Calculated properties

1. ordered PbGe0.5Si0.5O4 (#35): DFT-LDA (remark: doubtful: it includes the strain energy of another functional's geometry) formation energy per atom -1.7 eV/atom
2. Sr2SnNbO6 (P4/mmm): r2SCAN meta-GGA near-Fermi-level density of states (DOS, window half-width ≈ 0.2 eV) 0.340 states/eV per atom
3. scandium niobium germanide ScNbGe2 (#31): MACE-MPA-0 (machine-learned potential) cell volume per atom 18 Å³/atom
4. ordered CaCd0.5Zn0.5O2 (#123): GGA-PBE cell volume per atom 13 Å³/atom
5. F1 In1 O1 (#70), +0.75% biaxial strain in the (010) plane: PET-OMat-S (machine-learned potential) energy difference ΔE with respect to the unstrained lattice 0.809 meV atom⁻¹, average in-plane normal stress (+ tensile, − compressive) 1.314 GPa
6. ZnPdO2 (Pmna): GGA-PBE cell volume per atom 13 Å³/atom
7. cesium manganese iron fluoride Cs3Mn2FeF9 (#194): PBE+U magnetization M 0.0 μB per atom
8. Ba2TiO4 (I4/mmm), on the lattice of Ba2HfO4: SCAN theoretical band-gap energy 2.1 eV
9. B2 CoAl (Pm-3m), at 2.5 GPa: GGA-PBE theoretical band-gap energy 0.0 eV; vs experiment: CoAl (Pm-3m) at ambient pressure: band gap 0 eV (metallic, no gap)
10. CdMnSSe (Cm), -1.5% biaxial strain in the (001) plane: GGA-PBEsol magnetization M 1.2 μB per atom
11. ordered Sc0.25Ga0.25Al0.5N (#156): PW91 (remark: doubtful: it includes the strain energy of another functional's geometry) formation energy per atom -1.2 eV/atom
12. zincblende ZnO: GGA-PBE theoretical band-gap energy 0.7 eV; vs experiment: band gap 3.27 eV (zinc blende)
13. Mn3Ni3Sn2 intermetallic (#6), +2.4% uniaxial strain along [100], other dimensions held: GGA-PBE near-Fermi-level density of states (DOS, window half-width ≈ 0.2 eV) 0.735 states/eV per atom, spin polarisation near the Fermi level -3.62 %, maximum site-projected spin moment 3.380 μ_B, energy difference ΔE with respect to the unstrained lattice 4.043 meV atom⁻¹, axial stress under uniaxial loading (tensile positive) 3.744 GPa
14. Sc2InGaO6 (P-6m2), at 6 GPa: GGA-PBEsol cell volume per atom 12 Å³/atom
15. AlTiGeN (P-6m2): r2SCAN meta-GGA (remark: doubtful: the k-mesh, or the interpolation on it, may be too coarse) near-Fermi-level density of states (DOS, window half-width ≈ 0.2 eV) 0.318 states/eV per atom
16. tantalum niobium nitride Ta4Nb2N3 (#8): PET-OMat-S (machine-learned potential) formation energy per atom -0.9 eV/atom